DFT results

Within r²SCAN+rVV10, a free-standing (100) film of 6 cation layers cut from body-centred tetragonal (P42/mnm) GaN (Miller indices referred to a 5.5 × 5.5 × 3.2 Å cell, 2×1 surface cell, 2 H2O adsorbed per 35 Å² cell on each surface) (remark: not checked against measurements) is found to have a relative change in interlayer spacing from the bulk value for cation layers 1 and 2 (layer 1 at the surface, mean of the two faces) of -0.5 %, a relative change in interlayer spacing from the bulk value for cation layers 2 and 3 (layer 1 at the surface, mean of the two faces) of -0.2 % and a relative change in interlayer spacing from the bulk value for cation layers 3 and 4 (layer 1 at the surface, mean of the two faces) of -0.2 %.

a vacuum-separated ZrO2 (100) slab containing 4 cation planes and constructed from the antipolar orthorhombic structure (space group Pbca) (clean slab, indexed to a 10.1 × 5.3 × 5.1 Å bulk cell) was studied in r²SCAN+rVV10 (remark: this method missed its lab check), where its relative change in interlayer spacing from the bulk value for cation layers 1 and 2 (layer 1 at the surface, mean of the two faces) equals -2.3 % and its relative change in interlayer spacing from the bulk value for cation layers 2 and 3 (layer 1 at the surface, mean of the two faces) equals 0.4 %.